Computed values

amorphous indium zinc oxide with an atomic In:Zn ratio of 2:1, O atom (neighbours Zn at 1.94 Å (which has 4 O), In at 2.09 Å (6 O), In at 2.27 Å (6 O), In at 2.30 Å (6 O)), defect-free, melt-quenched sample 3, broadened by 1 eV, energy scale aligned to the experimental peak of ZnO | r2SCAN with half a core hole (remark: not checked against measurements; a learned potential made the glass) | O K-edge absorption cross section at the 1st of 4 peaks 1.00 Mb | oxygen K-edge photoabsorption cross section at peak 2 of 4 0.92 Mb | O K-edge XAS peak height (absolute cross section, 3rd of 4 peaks) 0.77 Mb | cross section at the 4th of 4 maxima in the O K-edge XANES 0.40 Mb